Relaxed structures from a DFT study of Se on P's site next to interstitial H in InP (F-43m)

They can include metastable forms, forms that only their symmetry keeps from distorting, and reference structures, such as a clean host or a free molecule. Many lattices were held, and may come from another functional. Learned potentials proposed many of the starting structures, and made any amorphous part.

A supercell with the defect (1 H, 108 In, 107 P and 1 Se atoms), relaxed in r2SCAN:
217
Lattice="0 0 17.7201 0 17.7203 0 -17.7203 0 0" pbc="T T T"
In -5.909 0.005 -0.001
In -2.957 2.932 -0.002
In -8.864 2.953 0.007
In -17.694 5.879 0.013
In -14.753 8.86 0
In -8.878 8.858 -0.002
In -11.811 11.82 -0.001
In -5.933 11.842 0.012
In -14.76 14.774 -0.001
In -8.87 14.775 -0.001
In -2.954 14.782 -0.001
In -11.818 17.718 0
Se -1.552 10.261 1.399
P -16.242 1.476 1.479
P -10.342 1.471 1.478
P -4.435 1.472 1.487
P -13.29 4.428 1.477
P -7.381 4.435 1.457
P -1.478 4.419 1.475
P -16.232 7.384 1.477
P -10.342 7.379 1.485
P -13.281 10.337 1.477
P -7.392 10.338 1.477
P -16.235 13.298 1.493
P -10.339 13.294 1.479
P -4.43 13.303 1.478
P -13.29 16.244 1.483
P -7.386 16.246 1.476
P -1.477 16.252 1.479
P -4.469 7.343 1.586
In -5.92 2.964 2.943
In -8.852 5.895 2.946
In -14.763 0.003 2.957
In -8.861 0.003 2.958
In -2.957 0.005 2.961
In -11.811 2.953 2.954
In -0.001 2.952 2.956
In -14.758 5.905 2.959
In -2.939 5.88 2.979
In -17.673 8.826 2.999
In -11.811 8.859 2.96
In -5.932 8.872 2.981
In -14.749 11.812 2.952
In -8.866 11.816 2.956
In -2.989 11.857 2.996
In -11.811 14.769 2.957
In -5.913 14.777 2.959
In 0.001 14.784 2.955
P -13.288 1.479 4.432
P -7.382 1.479 4.428
P -1.476 1.477 4.434
P -16.242 4.43 4.43
P -10.338 4.43 4.43
P -4.434 4.415 4.442
P -13.289 7.384 4.435
P -7.399 7.381 4.443
P -1.474 7.384 4.443
P -10.338 10.34 4.434
P -4.429 10.338 4.443
P -16.235 10.352 4.438
P -13.288 13.293 4.433
P -7.384 13.291 4.431
P -1.463 13.297 4.436
P -16.239 16.247 4.434
P -10.337 16.245 4.432
P -4.43 16.244 4.435
In -17.718 0.004 5.908
In -11.814 0 5.907
In -5.911 0.003 5.906
In -2.958 2.946 5.913
In -14.767 2.952 5.909
In -8.86 2.953 5.903
In -17.715 5.9 5.917
In -11.812 5.904 5.908
In -5.909 5.905 5.906
In -14.759 8.859 5.914
In -8.869 8.859 5.914
In -2.953 8.86 5.921
In -11.811 11.817 5.909
In -5.912 11.819 5.916
In 0.001 11.815 5.923
In -14.765 14.769 5.909
In -8.864 14.768 5.907
In -2.955 14.774 5.913
P -16.242 1.477 7.385
P -10.338 1.477 7.383
P -4.433 1.47 7.385
P -13.289 4.427 7.383
P -7.385 4.428 7.381
P -1.478 4.426 7.384
P -16.238 7.383 7.385
P -10.342 7.381 7.387
P -4.433 7.381 7.385
P -13.289 10.342 7.384
P -7.386 10.336 7.385
P -1.477 10.339 7.391
P -16.239 13.294 7.386
P -10.337 13.291 7.385
P -4.43 13.295 7.384
P -13.29 16.244 7.384
P -7.385 16.243 7.383
P -1.472 16.244 7.383
In -14.763 0.001 8.861
In -8.862 0.002 8.862
In -2.955 -0.001 8.858
In -17.718 2.955 8.864
In -11.813 2.953 8.864
In -5.908 2.951 8.856
In -14.764 5.901 8.863
In -8.863 5.902 8.858
In -2.956 5.901 8.862
In -17.716 8.857 8.864
In -11.816 8.859 8.858
In -5.908 8.859 8.865
In -14.763 11.818 8.862
In -8.86 11.818 8.863
In -2.957 11.822 8.864
In -17.718 14.769 8.863
In -11.814 14.768 8.859
In -5.91 14.766 8.863
P -13.29 1.477 10.337
P -7.385 1.477 10.337
P -1.476 1.472 10.332
P -16.244 4.431 10.339
P -10.336 4.427 10.338
P -4.432 4.422 10.333
P -13.287 7.38 10.331
P -7.393 7.383 10.331
P -1.47 7.377 10.332
P -16.241 10.339 10.336
P -10.34 10.337 10.332
P -4.434 10.347 10.333
P -13.288 13.292 10.339
P -7.382 13.288 10.339
P -1.476 13.295 10.336
P -16.242 16.246 10.337
P -10.338 16.243 10.338
P -4.433 16.246 10.33
In -17.718 0.004 11.814
In -11.813 0.004 11.813
In -14.769 2.952 11.812
In -8.856 2.959 11.819
In -2.95 2.951 11.811
In -11.816 5.903 11.81
In -5.91 5.907 11.8
In -0.007 5.895 11.824
In -14.759 8.858 11.805
In -8.861 8.868 11.814
In -2.956 8.859 11.792
In -11.811 11.813 11.813
In -5.92 11.803 11.825
In -0.001 11.817 11.81
In -14.767 14.769 11.812
In -8.86 14.763 11.813
In -2.958 14.774 11.805
In -5.908 17.717 11.811
P -4.427 7.383 13.247
P -16.244 1.478 13.291
P -10.336 1.478 13.287
P -4.432 1.473 13.282
P -13.291 4.427 13.287
P -7.38 4.433 13.293
P -1.497 4.433 13.293
P -16.23 7.38 13.275
P -10.343 7.381 13.28
P -13.29 10.337 13.288
P -7.378 10.316 13.297
P -1.477 10.336 13.278
P -16.242 13.29 13.29
P -10.337 13.289 13.291
P -4.434 13.303 13.275
P -13.289 16.243 13.287
P -7.385 16.242 13.287
P -1.478 16.244 13.285
In -17.693 8.874 14.738
In -2.938 11.841 14.739
In -14.764 0.003 14.76
In -2.956 0.002 14.761
In -11.816 2.949 14.763
In -5.911 2.939 14.766
In -0.007 2.964 14.755
In -14.767 5.905 14.764
In -8.874 5.904 14.763
In -2.984 5.935 14.795
In -5.874 8.823 14.796
In -11.81 8.857 14.762
In -14.758 11.819 14.764
In -8.852 11.806 14.755
In -17.714 14.778 14.76
In -11.811 14.769 14.764
In -5.909 14.766 14.765
In -8.863 17.718 14.761
P -13.287 1.471 16.24
P -7.394 1.471 16.243
P -1.47 1.472 16.237
P -16.23 4.415 16.24
P -10.343 4.42 16.241
P -4.428 4.387 16.243
P -1.366 7.345 16.204
P -13.288 7.381 16.24
P -7.426 7.383 16.244
H -4.457 7.357 16.215
P -16.232 10.337 16.244
P -10.342 10.345 16.24
P -4.467 10.448 16.204
P -13.289 13.295 16.244
P -7.4 13.304 16.24
P -1.475 13.304 16.243
P -16.238 16.246 16.243
P -10.342 16.247 16.241
P -4.433 16.247 16.24
In -3.359 8.456 17.316
In -17.717 0.004 17.716
In -14.759 2.945 17.717
In -11.811 5.902 17.717
In -5.878 5.933 17.685
In -17.673 11.861 17.684
